MgGa2O4 (Cmcm) / HSE06 hybrid DFT / theoretical bandgap 4.67 eV